Calculated properties

Q: What does r2SCAN+rVV10 give for a surface Ir atom (bonded to 9 Ir, and to C of the adsorbate; 0.1 Å above the adsorbate-free surface's top heavy atom) beside the adsorbed product of the step NMe2* → MeN=CH2* + H* (earlier: NMe2 is adsorbed alone) on clean Ir(111) (coverage 0.98 per nm²) (remark: the product may have lower forms)?
A: The shortest Ir–Ir bond length is 2.67 Å, the length of the longest iridium–iridium bond is 2.78 Å and the d(Ir–C_ads) is 2.08 Å.